Formula & Symmetry & System & Theory & Surface energy [J/m2] \\
\hline
SrAgAs & P6_3/mmc, No. 194 & (11-20)-oriented surface, 4.4 Å thin film & PET-OMat-S+D3(BJ) (machine-learned potential) & 1.00 \\